Simulation summary

Q: What does DFT-PBE give for K2NaNb3Se9 (potassium sodium niobium selenide) (P3m1)?
A: The crystallographic density Dx is 4.350 g/cm³, the average nearest-neighbour interatomic distance is 2.628 angstrom, the unit-cell parameter a is 7.240 angstrom, the lattice constant c is 9.171 angstrom and the mean radius of the first coordination shell around the selenium site is 2.401 angstrom.

Q: What does DFT (r2SCAN) give for WMo3N4 (Fmm2)?
A: The crystallographic density Dx is 10.95 g/cm³, the average nearest-neighbour interatomic distance is 2.153 angstrom, the unit-cell parameter a is 5.702 angstrom, the b is 11.38 angstrom and the lattice constant c is 9.871 angstrom.

Q: What does DFT-PBEsol give for ZnPbSeTe (P3m1)?
A: The crystallographic density Dx is 6.312 g/cm³, the average nearest-neighbour interatomic distance is 2.661 angstrom, the unit-cell parameter a is 4.107 angstrom, the lattice constant c is 8.628 angstrom and the average Pb-site bond length (4 nearest neighbors) is 3.091 angstrom.

Experimentally, unstrained SrSe (Fm-3m) has a density of 4.54 g/cm³.
Q: What does DFT-PBEsol give for rock-salt SrSe (Fm-3m) (-2.4% uniaxial strain along [001])?
A: The crystallographic density Dx is 4.739 g/cm³, the average nearest-neighbour interatomic distance is 3.023 angstrom, the minimum first-shell distance around Sr is 3.023 angstrom, the maximum first-shell bond length around strontium is 3.107 angstrom and the mean strain normal to the load axis is 0.299 %.

Task: estimate the DFT-PBEsol result for VPF (Cmmm) (remark: not the ground state).
Answer: crystallographic density Dx 3.950 g/cm³, average nearest-neighbour interatomic distance 2.115 angstrom, unit-cell parameter a 6.913 angstrom, b 8.469 angstrom, lattice constant c 2.899 angstrom and average P-site bond length (3 nearest neighbors) 2.352 angstrom

Experimentally, TiNi (phase not stated) at ambient pressure has a density of 6.45 g/cm³ (near-equiatomic alloy).
Task: estimate the DFT-PBEsol result for intermetallic TiNi (Pmma) (at p = 9 GPa).
Answer: crystallographic density Dx 7.161 g/cm³, average nearest-neighbour interatomic distance 2.500 angstrom and shortest interatomic distance involving Ni 2.500 angstrom

Experiment gives ZrO2 (monoclinic, P21/c) a density of 5.82 g/cm³.
Q: What does DFT-PBE give for ZrO2 (zirconium oxide) (Pnma)?
A: The crystallographic density Dx is 3.173 g/cm³, the average nearest-neighbour interatomic distance is 2.007 angstrom, the unit-cell parameter a is 6.531 angstrom, the b is 4.040 angstrom, the lattice constant c is 9.775 angstrom and the average Zr-site bond length (5 nearest neighbors) is 2.053 angstrom.

Task: estimate the DFT (r2SCAN) result for AuGaNBr (R3m).
Answer: crystallographic density Dx 8.370 g/cm³, average nearest-neighbour interatomic distance 2.354 angstrom, unit-cell parameter a 3.266 angstrom and average Br-site bond length (6 nearest neighbors) 3.044 angstrom

Experiment gives CoGe (Ni3Sn4 type, C2/m) a density of 8.24 g/cm³ (pycnometric).
Q: What does DFT-PBEsol give for CoGe (cobalt germanide) (P6_3/mmc)?
A: The crystallographic density Dx is 8.230 g/cm³, the average nearest-neighbour interatomic distance is 2.375 angstrom, the unit-cell parameter a is 3.484 angstrom, the lattice constant c is 5.051 angstrom and the shortest interatomic distance involving Co is 2.375 angstrom.

Task: estimate the DFT-PBEsol result for Sr2LaRuO6 (strontium lanthanum ruthenium oxide) (R-3) (remark: not the ground state).
Answer: crystallographic density Dx 5.852 g/cm³, average nearest-neighbour interatomic distance 2.104 angstrom, unit-cell parameter a 5.996 angstrom and lattice constant c 13.98 angstrom

Task: estimate the DFT-PBEsol result for MgHgSeTe (P3m1).
Answer: crystallographic density Dx 5.798 g/cm³, average nearest-neighbour interatomic distance 2.650 angstrom, unit-cell parameter a 4.447 angstrom, lattice constant c 7.215 angstrom and average Mg-site bond length (4 nearest neighbors) 2.709 angstrom

Task: estimate the DFT-PBE result for SrPb2TeO6 (Fm-3m).
Answer: crystallographic density Dx 7.652 g/cm³, average nearest-neighbour interatomic distance 2.194 angstrom, unit-cell parameter a 8.572 angstrom and average Sr-site bond length (6 nearest neighbors) 2.357 angstrom

Experimentally, Al2Cu (θ, I4/mcm) has a density of 4.27 g/cm³.
Task: estimate the DFT-PBEsol result for fluorite-type Al2Cu (Fm-3m).
Answer: crystallographic density Dx 4.147 g/cm³, average nearest-neighbour interatomic distance 2.481 angstrom, unit-cell parameter a 5.731 angstrom and shortest interatomic distance involving Cu 2.481 angstrom

Task: estimate the DFT-PBEsol result for Y4InN5 (yttrium indium nitride) (R-3m).
Answer: crystallographic density Dx 6.442 g/cm³, average nearest-neighbour interatomic distance 2.401 angstrom, unit-cell parameter a 3.424 angstrom, lattice constant c 41.16 angstrom and average Y-site bond length (6 nearest neighbors) 2.414 angstrom

Task: estimate the DFT-PBEsol result for Al3As2Sb (Imm2).
Answer: crystallographic density Dx 3.917 g/cm³, average nearest-neighbour interatomic distance 2.492 angstrom, unit-cell parameter a 4.134 angstrom, b 12.39 angstrom, lattice constant c 5.835 angstrom and average Al-site bond length (4 nearest neighbors) 2.532 angstrom

Task: estimate the DFT (r2SCAN) result for PbSrSn2O6 (lead strontium tin oxide) (Fm-3m).
Answer: crystallographic density Dx 7.713 g/cm³, average nearest-neighbour interatomic distance 2.206 angstrom, unit-cell parameter a 8.148 angstrom and average Pb-site bond length (12 nearest neighbors) 2.881 angstrom